Computed values

r2SCAN run on B diffusion along the Σ11 (113)[1-10] symmetric tilt grain boundary in fcc Rh (remark: this method missed its lab check) finished: segregation energy relative to the most stable site in bulk Rh (negative = favourable) = -0.84 eV